Calculated properties

| Compound | Symmetry | Method | Result |
|---|---|---|---|
| ScCu3 | P63/mmc | r2SCAN+rVV10 | electronic density of states near the Fermi level (within about 0.2 eV) 0.518 states/eV per atom |
| Rb2TlTaSe4 | I-42m | DFT-r2SCAN | lowest q = 0 optical phonon frequency ν_opt (minus sign if imaginary) 36.35 cm⁻¹; average ε∞ 4.617; directionally averaged long-wavelength refractive index 2.149; optical anisotropy Δn (ne − no) 0.371 |